Computed values

When C<sub>6</sub>H<sub>6</sub>F<sub>4</sub>N<sub>4</sub>O<sub>8</sub> in No. 14 is calculated with r2SCAN+rVV10, the m<sub>e</sub>* along b is 47 m₀.
We ran r2SCAN meta-GGA on Pd3 Zn1 in No. 139 and found that its interband ε<sub>2</sub> averaged over 800–2500 nm is 50.
When Ca2RhAu3Ga4 in P-4m2 is calculated with r2SCAN meta-GGA, the imaginary part of the dielectric constant due to interband transitions at 0.5 eV is 63, the imaginary part of the dielectric constant due to interband transitions at 0.75 eV is 54, the imaginary part of the dielectric constant due to interband transitions at 1 eV is 53, the imaginary part of the dielectric constant due to interband transitions at 1.25 eV is 33, the imaginary part of the dielectric constant due to interband transitions at 1.5 eV is 26 and the imaginary part of the dielectric constant due to interband transitions at 2 eV is 17.
We ran HSE06 hybrid DFT on O9 Ra3 Sc2 U1 in No. 164 and found that its computed energy band gap is 3.46 eV.
We ran r2SCAN meta-GGA on Bi1 Gd2 O2 in No. 139 and found that its mean atomic spin moment of gadolinium including its induced spin density is 6.98 μB.
We ran r2SCAN shifted to the HSE06 gap on Cs1 N2 V1 in No. 227 and found that its absorption coefficient at 589 nm from direct transitions is 44 per μm and its maximum theoretical PV efficiency for a 0.5-micrometer-thick absorber (direct absorption only) is 32.0 %.
When C4H5N3 in Cmc21 is calculated with r2SCAN+rVV10, the electron effective mass is 2.50 m₀.
When Al4 Ca1 V2 in No. 139 is calculated with r2SCAN meta-GGA, the shear modulus μ is 72.4 GPa, the E is 171 GPa, the Poisson coefficient is 0.18, the density is 3.38 g/cm³, the bulk modulus is 88.9 GPa and the universal elastic anisotropy (A<sub>U</sub>) is 0.18.